Computed values

As vacancy complexed with F near the interface of coherently strained In$_{0.5}$Ga$_{0.5}$As on InP(001), within In$_{0.5}$Ga$_{0.5}$As, 0.8 Å from interface no. 1 by HSE (remark: one site in one model) → M$_{tot}$ (spin) for charge state +2 0.00 μ_B, d$_{min}$ of the F atom (bond to In, q = +2) 2.226 angstrom, IAO charge of the F atom, charge state +2 -0.56 e
oxygen vacancy with an added hydrogen atom near the interface of monoclinic HfO$_2$(001) deposited on amorphous SiO$_2$, 1.5 Å from interface 1, on the monoclinic HfO$_2$ side by HSE (remark: one site in one model; the defect moves or rebonds away from this site) → M$_{tot}$ (spin) for charge state -1 0.00 μ_B, d$_{min}$ of the H atom (bond to Hf, q = -1) 1.906 angstrom, IAO charge of the H atom, charge state -1 -0.26 e
an O vacancy near the interface of orthorhombic HfO2(100) on amorphous Al2O3, 1.0 Å into the amorphous Al2O3 from interface 2, at a site bonded to 2 Al + 1 Hf by HSE (remark: one site in one model) → M$_{tot}$ (spin) for charge state +1 1 μ_B, smallest Al-Al interatomic distance across the vacant site (charge state +1) 3.15 angstrom, largest Hirshfeld-projected spin on any one atom, an Al atom, charge state +1 0.36 μ_B
missing O atom with 2 H atoms added, near the boundary of amorphous Al$_2$O$_3$ on amorphous SiO$_2$, distance from interface 1 into the amorphous SiO$_2$: 0.5 Å by HSE (remark: one site in one model) → M$_{tot}$ (spin) for charge state -1 1 μ_B, largest Hirshfeld-projected spin on any one atom, an Al atom, charge state -1 0.29 μ_B
a Si vacancy near the interface of SiO2 on 4H-SiC(1-100), 5.6 Å into the 4H-SiC from interface 2, at a site bonded to 4 C by HSE (remark: one site in one model) → M$_{tot}$ (spin) for charge state -1 3 μ_B, smallest C-C interatomic distance across the vacant site (charge state -1) 3.31 angstrom, largest Hirshfeld-projected spin on any one atom, an C atom, charge state -1 0.49 μ_B
interstitial H near the interfaces of HfO$_2$ on an interfacial SiO$_2$ layer on Si(110), 3.4 Å into the Si from interface 1, the upper (110) face of Si against SiO$_2$, bonded to 2 Si at charge +1, bonded to 1 Si at charge -1 by HSE (remark: one site in one model; its depth differs with its charge) → M$_{tot}$ (spin) for charge state -1 0.00 μ_B, d$_{min}$ of the H atom (bond to Si, q = -1) 1.686 angstrom, IAO charge of the H atom, charge state -1 -0.25 e
O vacancy near the interface of Hf$_{0.5}$Zr$_{0.5}$O$_2$ on SiO$_2$ on Si(001), 0.2 Å into the Si from interface 4, the lower (001) face of Si against SiO2, at a site bonded to 2 Si by HSE (remark: one site in one model) → M$_{tot}$ (spin) for charge state -1 1 μ_B, smallest Si-Si interatomic distance across the vacant site (charge state -1) 5.34 angstrom, largest Hirshfeld-projected spin on any one atom, an Si atom, charge state -1 0.53 μ_B
interstitially incorporated H close to where the SiO$_2$ film meets the Si(001) substrate in model 2, 7.0 Å into Si, measured from interface 2, 2 Si bonds (q = +1), 1 Si bonds (q = -1) by HSE (remark: one site in one model) → M$_{tot}$ (spin) for charge state +1 0.00 μ_B, d$_{min}$ of the H atom (bond to Si, q = +1) 1.595 angstrom, IAO charge of the H atom, charge state +1 -0.14 e
C_3≡C• dangling bond near the interface of SiO$_2$ on diamond(111), 0.9 Å into the diamond from interface 2 by HSE (remark: one site in one model) → M$_{tot}$ (spin) for charge state +1 0.00 μ_B, shortest bond length of the C atom, to C, charge state +1 1.459 angstrom, IAO charge of the C atom, charge state +1 0.27 e
one B atom on free-standing pristine monolayer 1H-MoS2, at the transition state for passing through by RPBE-D3(0) on r2SCAN+rVV10 geometries (remark: the top may be in a higher spin state; the top is a crossing of two spin states, not a saddle) → total magnetic moment 1 μ_B
one Br atom on free-standing pristine monolayer 1H-MoS2, at the transition state for passing through by r2SCAN+rVV10 (remark: bonds of the sheet break open; new bonds form within the sheet; the top may be in a higher spin state) → total magnetic moment 1 μ_B
interstitial O near the SiO$_2$/GaN interfaces on both polar faces, 0.2 Å into the GaN from interface 1, the Ga face, (0001), of GaN against SiO2, bonded to 2 Ga + 1 N at charge +2, bonded to 3 Ga at charge -2 by HSE (remark: one site in one model) → M$_{tot}$ (spin) for charge state +1 1 μ_B, d$_{min}$ of the O atom (bond to N, q = +1) 1.353 angstrom, IAO charge of the O atom, charge state +1 -0.38 e, largest Hirshfeld-projected spin on any one atom, an N atom, charge state +1 0.65 μ_B
an O vacancy near the interface of monoclinic ZrO2(001) on amorphous SiO2, 0.5 Å into the monoclinic ZrO2 from interface 2, at a site bonded to 1 Si + 2 Zr by HSE (remark: one site in one model) → M$_{tot}$ (spin) for charge state 0 0.00 μ_B, shortest Si-Zr distance across the vacancy in charge state 0 2.90 angstrom
Si DB (N_3 back-bonds) with added H near the Si$_3$N$_4$/GaN(1-100) interface, distance from interface 2 into the amorphous Si$_3$N$_4$: 5.0 Å by HSE (remark: one site in one model) → M$_{tot}$ (spin) for charge state 0 0.00 μ_B
As-vacancy defect near the interface of pseudomorphically strained Al$_{0.25}$Ga$_{0.75}$As on GaAs(001), 5.0 Å from interface 1 on the Al$_{0.25}$Ga$_{0.75}$As side, at a site with 1 Al and 3 Ga nearest neighbours by HSE (remark: one site in one model) → M$_{tot}$ (spin) for charge state 0 1 μ_B, shortest Al-Ga distance across the vacancy in charge state 0 2.95 angstrom, largest Hirshfeld-projected spin on any one atom, an Ga atom, charge state 0 0.27 μ_B
an As vacancy near the interface of Al2O3 on As-terminated GaAs(001), 0.7 Å into the GaAs from interface 1, the upper As-terminated (001) face of GaAs against Al2O3, at a site bonded to 2 Al + 2 Ga by HSE (remark: one site in one model; the defect moves or rebonds away from this site) → M$_{tot}$ (spin) for charge state 0 1 μ_B, smallest Ga-Ga interatomic distance across the vacant site (charge state 0) 2.44 angstrom, largest Hirshfeld-projected spin on any one atom, an Ga atom, charge state 0 0.30 μ_B
H interstitial near the Al$_2$O$_3$–Si(001) interface, 0.2 Å into the amorphous Al2O3 from interface 1, the upper (001) face of Si against Al2O3, bonded to 1 O at charge +1, bonded to 1 Si at charge -1 by HSE (remark: one site in one model; its depth differs with its charge) → M$_{tot}$ (spin) for charge state +1 0.00 μ_B, d$_{min}$ of the H atom (bond to O, q = +1) 0.959 angstrom, IAO charge of the H atom, charge state +1 0.41 e
regular Si–Si bond carrying 2 additional H atoms, near the SiO$_2$/Si-strained Si$_{0.5}$Ge$_{0.5}$(001) interface, within Si$_{0.5}$Ge$_{0.5}$, 1.6 Å from interface no. 1 by HSE (remark: one site in one model; the passivant doesn't stay bonded at the defect; its depth differs with its charge) → M$_{tot}$ (spin) for charge state +2 0.00 μ_B
Si monovacancy in the vicinity of the Si$_{0.75}$Ge$_{0.25}$(110)/SiO$_2$ interface with Si$_{0.75}$Ge$_{0.25}$ biaxially strained to the Si lattice parameter, 8.5 Å from interface 2 on the Si$_{0.75}$Ge$_{0.25}$ side, at a site with 1 Ge and 3 Si nearest neighbours by HSE (remark: one site in one model) → M$_{tot}$ (spin) for charge state -2 0.00 μ_B, shortest Si-Ge distance across the vacancy in charge state -2 2.65 angstrom
zinc substituting for hafnium near the interface of amorphous HfO$_2$ on amorphous InGaZnO$_4$, within a-HfO$_2$, 5.5 Å beyond interface 2, first shell of 7 O by HSE (remark: one site in one model) → M$_{tot}$ (spin) for charge state 0 0.00 μ_B, d$_{min}$ of the Zn atom (bond to O, q = 0) 1.884 angstrom, IAO charge of the Zn atom, charge state 0 1.53 e
O-vacancy defect near the interface of an amorphous La$_2$O$_3$ film on amorphous SiO$_2$, within a-La$_2$O$_3$, 2.4 Å beyond interface 1, first shell of 3 La by HSE (remark: one site in one model) → M$_{tot}$ (spin) for charge state 0 0.00 μ_B, smallest La-La interatomic distance across the vacant site (charge state 0) 4.02 angstrom
interstitial O near the interface of amorphous SiO2 on amorphous InGaZnO4, 5.7 Å into the amorphous InGaZnO4 from interface 1, bonded to 1 In + 1 O + 1 Zn at charge +2, bonded to 2 Ga + 1 In + 1 Zn at charge -2 by HSE (remark: one site in one model; its depth differs with its charge) → M$_{tot}$ (spin) for charge state +2 0.00 μ_B, shortest bond length of the O atom, to O, charge state +2 1.412 angstrom, IAO charge of the O atom, charge state +2 -0.55 e
O vacancy near the amorphous Al$_2$O$_3$/β-Ga$_2$O$_3$(-201) interface, within a-Al$_2$O$_3$, 1.1 Å beyond interface 1, first shell of 3 Al by HSE (remark: one site in one model) → M$_{tot}$ (spin) for charge state +1 1 μ_B, smallest Al-Al interatomic distance across the vacant site (charge state +1) 3.20 angstrom, largest Hirshfeld-projected spin on any one atom, an Al atom, charge state +1 0.36 μ_B
O vacancy with added F near the interface of SiO$_2$ on the polar faces of Al$_{0.25}$Ga$_{0.75}$N, 1.0 Å deep in a-SiO$_2$ beyond interface no. 1 (metal-polar Al$_{0.25}$Ga$_{0.75}$N(0001)) by HSE (remark: one site in one model) → M$_{tot}$ (spin) for charge state 0 1 μ_B, d$_{min}$ of the F atom (bond to Si, q = 0) 1.746 angstrom, IAO charge of the F atom, charge state 0 -0.47 e, largest Hirshfeld-projected spin on any one atom, an Ga atom, charge state 0 0.43 μ_B
O vacancy with 2 H atoms added near the interface between amorphous Al$_2$O$_3$ and monolayer MoS$_2$, distance from interface 1 into the amorphous Al$_2$O$_3$: 1.5 Å by HSE06+D3(BJ) (remark: one site in one model; the defect moves or rebonds away from this site) → M$_{tot}$ (spin) for charge state 0 0.00 μ_B
one Br atom on unsupported pristine single-layer graphene, at the maximum of the minimum-energy path through the sheet by rev-vdW-DF2 on r2SCAN+rVV10 geometries (remark: bonds of the sheet break open) → total magnetic moment 1 μ_B
one He atom on free-standing monolayer 1H-MoS2 with a vacancy of one Mo and all its six S neighbours, at the maximum of the minimum-energy path through the sheet by rev-vdW-DF2 on r2SCAN+rVV10 geometries → total magnetic moment 6 μ_B
one hydrogen atom on free-standing monolayer hexagonal BN with a 21.8° tilt boundary made of pentagons and heptagons, with B–B bonds, lower-side approach, landing configuration, relaxed defect asymmetric between its two faces, one called upper by RPBE-D3(0) on r2SCAN+rVV10 geometries → total magnetic moment 1 μ_B
zinc substituting for hafnium near the interface of amorphous HfO$_2$ on amorphous In$_3$GaZn$_2$O$_8$, within a-HfO$_2$, 2.0 Å beyond interface 1, first shell of 8 O by HSE (remark: one site in one model) → M$_{tot}$ (spin) for charge state -1 1 μ_B, d$_{min}$ of the Zn atom (bond to O, q = -1) 1.946 angstrom, IAO charge of the Zn atom, charge state -1 1.51 e, largest Hirshfeld-projected spin on any one atom, an O atom, charge state -1 0.74 μ_B
O-vacancy defect near the interface of an amorphous La$_2$O$_3$ film on amorphous HfO$_2$, within a-HfO$_2$, 5.2 Å beyond interface 2, first shell of 3 Hf by HSE (remark: one site in one model) → M$_{tot}$ (spin) for charge state -2 2 μ_B, smallest Hf-Hf interatomic distance across the vacant site (charge state -2) 3.07 angstrom, largest Hirshfeld-projected spin on any one atom, an Hf atom, charge state -2 0.53 μ_B
H-decorated N_Si near the (001) Si–HfO$_2$ interface, 8.2 Å deep in Si, interface 2, bottom Si(001)/HfO$_2$ interface by HSE (remark: one site in one model; the passivant doesn't stay bonded at the defect) → M$_{tot}$ (spin) for charge state 0 0.00 μ_B
germanium substituting for gallium near the interface of amorphous Al$_2$O$_3$ on amorphous InGa$_3$Zn$_2$O$_8$, within a-InGa$_3$Zn$_2$O$_8$, 0.6 Å beyond interface 1, first shell of 4 O by HSE (remark: one site in one model) → M$_{tot}$ (spin) for charge state -1 0.00 μ_B, d$_{min}$ of the Ge atom (bond to O, q = -1) 1.844 angstrom, IAO charge of the Ge atom, charge state -1 0.84 e